r2SCAN meta-GGA gives Fe₄Rh in C2/m an imaginary part of the interband dielectric function at 3 eV of 18 and an imaginary part of the interband dielectric function at 5 eV of 6.7.
r2SCAN meta-GGA predicts that La2Ni4AgSn3 in P-4m2 has an imaginary part of the interband dielectric function at 3 eV of 9.0 and an imaginary part of the interband dielectric function at 5 eV of 7.7.
r2SCAN meta-GGA gives Mn2RuSi in F-43m an imaginary part of the interband dielectric function at 3 eV of 17 and an imaginary part of the interband dielectric function at 5 eV of 11.
r2SCAN+rVV10 gives Pd₂SnTe₃ in P3̄m1 an imaginary part of the interband dielectric function at 3 eV of 9.8 and an imaginary part of the interband dielectric function at 5 eV of 4.1.
r2SCAN+rVV10 gives Ag₃Te₂ in P4mm an imaginary part of the interband dielectric function at 3 eV of 8.4 and an imaginary part of the interband dielectric function at 5 eV of 8.6.
r2SCAN meta-GGA gives Pd₆Au₅Sb in Immm an imaginary part of the interband dielectric function at 3 eV of 9.8 and an imaginary part of the interband dielectric function at 5 eV of 6.0.
r2SCAN meta-GGA predicts that La₅NS₄ in R3̄m has an imaginary part of the interband dielectric function at 0.5 eV of 20, an imaginary part of the interband dielectric function at 0.75 eV of 8.2, an imaginary part of the interband dielectric function at 1 eV of 4.3, an imaginary part of the interband dielectric function at 1.25 eV of 2.7, an imaginary part of the interband dielectric function at 1.5 eV of 1.7 and an imaginary part of the interband dielectric function at 2 eV of 1.4.
r2SCAN meta-GGA gives MgRh₂ in P6₃/mmc an imaginary part of the interband dielectric function at 0.5 eV of 53, an imaginary part of the interband dielectric function at 0.75 eV of 48, an imaginary part of the interband dielectric function at 1 eV of 57, an imaginary part of the interband dielectric function at 1.25 eV of 44, an imaginary part of the interband dielectric function at 1.5 eV of 32 and an imaginary part of the interband dielectric function at 2 eV of 22.
r2SCAN meta-GGA gives Fe2CoRh in P4/mmm an imaginary part of the interband dielectric function at 3 eV of 24 and an imaginary part of the interband dielectric function at 5 eV of 6.5.
r2SCAN+rVV10 predicts that La₃N₂ in R3̄m has an imaginary part of the interband dielectric function at 0.5 eV of 40, an imaginary part of the interband dielectric function at 0.75 eV of 27, an imaginary part of the interband dielectric function at 1 eV of 12, an imaginary part of the interband dielectric function at 1.25 eV of 11, an imaginary part of the interband dielectric function at 1.5 eV of 11 and an imaginary part of the interband dielectric function at 2 eV of 5.9.
r2SCAN meta-GGA predicts that Sr₃Sn₂N₂ in I4/mmm has an imaginary part of the interband dielectric function at 0.5 eV of 18, an imaginary part of the interband dielectric function at 0.75 eV of 14, an imaginary part of the interband dielectric function at 1 eV of 11, an imaginary part of the interband dielectric function at 1.25 eV of 5.4, an imaginary part of the interband dielectric function at 1.5 eV of 3.4 and an imaginary part of the interband dielectric function at 2 eV of 3.5.
r2SCAN+rVV10 gives La₃ZnO in Cmcm an imaginary part of the interband dielectric function at 3 eV of 4.9 and an imaginary part of the interband dielectric function at 5 eV of 5.3.
r2SCAN meta-GGA predicts that BaPdGe in P2₁3 has an imaginary part of the interband dielectric function at 0.5 eV of 34, an imaginary part of the interband dielectric function at 0.75 eV of 34, an imaginary part of the interband dielectric function at 1 eV of 28, an imaginary part of the interband dielectric function at 1.25 eV of 21, an imaginary part of the interband dielectric function at 1.5 eV of 14 and an imaginary part of the interband dielectric function at 2 eV of 17.
r2SCAN meta-GGA predicts that Y₆Se₃S₂ in C2/m has an imaginary part of the interband dielectric function at 0.5 eV of 56, an imaginary part of the interband dielectric function at 0.75 eV of 38, an imaginary part of the interband dielectric function at 1 eV of 30, an imaginary part of the interband dielectric function at 1.25 eV of 27, an imaginary part of the interband dielectric function at 1.5 eV of 18 and an imaginary part of the interband dielectric function at 2 eV of 8.4.
r2SCAN meta-GGA gives LaHfCo in P4/nmm an imaginary part of the interband dielectric function at 0.5 eV of 41, an imaginary part of the interband dielectric function at 0.75 eV of 18, an imaginary part of the interband dielectric function at 1 eV of 16, an imaginary part of the interband dielectric function at 1.25 eV of 20, an imaginary part of the interband dielectric function at 1.5 eV of 23 and an imaginary part of the interband dielectric function at 2 eV of 22.
r2SCAN meta-GGA gives RaNbO₃ in Pm3̄m an imaginary part of the interband dielectric function at 0.5 eV of 1.2, an imaginary part of the interband dielectric function at 0.75 eV of 0.32, an imaginary part of the interband dielectric function at 1 eV of 0.13, an imaginary part of the interband dielectric function at 1.25 eV of 0.06, an imaginary part of the interband dielectric function at 1.5 eV of 0.02 and an imaginary part of the interband dielectric function at 2 eV of 0.00.
r2SCAN meta-GGA predicts that Mg₆Si₂N in Fm3̄m has an imaginary part of the interband dielectric function at 3 eV of 21 and an imaginary part of the interband dielectric function at 5 eV of 5.6.
r2SCAN meta-GGA predicts that SrCaPt₂Zn₂ in P3̄m1 has an imaginary part of the interband dielectric function at 3 eV of 8.6 and an imaginary part of the interband dielectric function at 5 eV of 3.3.
r2SCAN meta-GGA predicts that Y₃RuPt₂InSn₂ in Amm2 has an imaginary part of the interband dielectric function at 3 eV of 16 and an imaginary part of the interband dielectric function at 5 eV of 8.4.
r2SCAN meta-GGA gives Ca₂CuSn₆ in Amm2 an imaginary part of the interband dielectric function at 3 eV of 12 and an imaginary part of the interband dielectric function at 5 eV of 6.4.
r2SCAN meta-GGA gives CaPtAu₃ in Cmcm an imaginary part of the interband dielectric function at 0.5 eV of 43, an imaginary part of the interband dielectric function at 0.75 eV of 29, an imaginary part of the interband dielectric function at 1 eV of 23, an imaginary part of the interband dielectric function at 1.25 eV of 19, an imaginary part of the interband dielectric function at 1.5 eV of 23 and an imaginary part of the interband dielectric function at 2 eV of 17.
r2SCAN meta-GGA predicts that CuAuSb₃ in P6̄c2 has an imaginary part of the interband dielectric function at 0.5 eV of 144, an imaginary part of the interband dielectric function at 0.75 eV of 103, an imaginary part of the interband dielectric function at 1 eV of 70, an imaginary part of the interband dielectric function at 1.25 eV of 52, an imaginary part of the interband dielectric function at 1.5 eV of 35 and an imaginary part of the interband dielectric function at 2 eV of 18.
r2SCAN meta-GGA predicts that Ca3Rh4Sn2 in C2/m has an imaginary part of the interband dielectric function at 0.5 eV of 58, an imaginary part of the interband dielectric function at 0.75 eV of 28, an imaginary part of the interband dielectric function at 1 eV of 25, an imaginary part of the interband dielectric function at 1.25 eV of 21, an imaginary part of the interband dielectric function at 1.5 eV of 18 and an imaginary part of the interband dielectric function at 2 eV of 14.
r2SCAN meta-GGA predicts that CaPt₅Ga₂ in Immm has an imaginary part of the interband dielectric function at 3 eV of 13 and an imaginary part of the interband dielectric function at 5 eV of 5.2.